| Formula | Symmetry | Theory | Result |
|---|---|---|---|
| Mn2Pt3Cu3 | Pmmm | r2SCAN + SOC | magnetocrystalline anisotropy constant 1.07 MJ/m³; E_MCA 0.37 meV per magnetic atom |
| Mn(NH2SO3)2·4H2O | No. 14 | r2SCAN+U+rVV10 | calculated bandgap energy 4.39 eV |
| MnNiIrGa | No. 119 | r²SCAN | average Bader volume per Mn atom 9.9 Å³; average Bader volume per Ni atom 11.7 Å³; average Bader volume per Ir atom 19.2 Å³; average Bader volume per Ga atom 11.2 Å³ |
| ScAgGa | No. 12 | r²SCAN | scandium 3d density of states at the Fermi energy per eV per scandium atom 0.79; silver 4d density of states at the Fermi energy per eV per silver atom 0.064; gallium 4s density of states at the Fermi energy per eV per gallium atom 0.016; gallium 4p density of states at the Fermi energy per eV per gallium atom 0.36 |
| Ag8Sb5As3S16 | No. 1 | r²SCAN | second-order elastic constant C44 20.8 GPa; second-order elastic constant C55 18.8 GPa; second-order elastic constant C66 16.5 GPa; second-order elastic constant C14 -2.3 GPa; second-order elastic constant C15 0.7 GPa; second-order elastic constant C16 0.1 GPa |
| NiGa2Al6 | No. 189 | r²SCAN | interband imaginary permittivity ε″ at 3 eV 24; interband imaginary permittivity ε″ at 5 eV 4.1 |
| Y5PdAu4 | P4/mmm | r²SCAN | ρλ product along the least favorable axis 20.7 ×10⁻¹⁶ Ω m² |
| Na2CdUSe4 | No. 10 | r2SCAN+rVV10 | electric field gradient (EFG) Vzz at cadmium nuclei 3.27 ×10²¹ V/m²; (Vxx − Vyy)/Vzz at the Cd site 0.43 |
| Rb2InPuCl6 | P21/c | r2SCAN+U | spin splitting between the valence band edges 0.36 eV; spin splitting between the conduction band edges 1.63 eV |
| LuNi2B2C | No. 139 | r²SCAN | number of 5d electrons per lutetium atom in filled states 2.0; occupied Lu 5d band center relative to the Fermi level -4.52 eV; number of 4f electrons per lutetium atom in filled states 14; occupied Lu 4f band center relative to the Fermi level -4.94 eV; number of 3d electrons per nickel atom in filled states 8.7; occupied Ni 3d band center relative to the Fermi level -2.70 eV |
| Sc5Sb4As | No. 139 | r²SCAN | N(EF) with SOC 0.13 per eV per atom |
| La8IrGa2 | No. 12 | r²SCAN | N(EF) with SOC 0.84 per eV per atom |
| Ca2Ir2Cu | Immm | r²SCAN | N(EF) with SOC 0.37 per eV per atom; cohesive energy per atom with spin-orbit coupling (SOC) 4.57 eV per atom |
| Er2Mn2O7 | No. 227 | r2SCAN+U | site-projected moment m(Mn), neglecting 4f moments 2.70 μ_B |
| Ti4TaMn | No. 12 | r²SCAN | average volume per atom 15.8 Å3/atom |
| SrCu4Si2 | No. 140 | r²SCAN | average Bader charge of Sr 1.33 e; average Bader charge of Cu -0.19 e; average Bader charge of Si -0.29 e |